DFT results

RuAl [Pm-3m, #221], Bi dissolved, element-rich limits at μi = μi(pure element) or where a vacancy formation energy reaches zero, other compounds neglected by RPBE on r²SCAN geometries (remark: the same calculation in r2SCAN missed its lab check; may not be converged with the cell's size; this route is in doubt) -> equilibrium activation energy for diffusion by the Ru vacancy mechanism, relative to its most stable site (Ru-rich limit) 4.66 eV, Al-rich equilibrium activation enthalpy of diffusion via V_Ru, with its most stable site as the zero of energy 2.34 eV
RuSi [Pm-3m], dissolved Zn, rich limits set by the pure elements or spontaneous vacancies, ignoring other compounds by PBEsol on r²SCAN geometries (remark: the same calculation in r2SCAN missed its lab check; this route is in doubt) -> equilibrium activation energy for diffusion by the Ru vacancy mechanism, relative to its most stable site (Ru-rich limit) 8.24 eV, Si-rich equilibrium activation enthalpy of diffusion via V_Ru, with its most stable site as the zero of energy 5.48 eV
RuTi [Pm-3m, #221], Be dissolved, element-rich limits at μi = μi(pure element) or where a vacancy formation energy reaches zero, other compounds neglected by optB86b-vdW on r²SCAN geometries (remark: the same calculation in r2SCAN missed its lab check; this route is in doubt) -> equilibrium activation energy for diffusion by the Ru vacancy mechanism, relative to its most stable site (Ru-rich limit) 8.59 eV, Ti-rich equilibrium activation enthalpy of diffusion via V_Ru, with its most stable site as the zero of energy 4.90 eV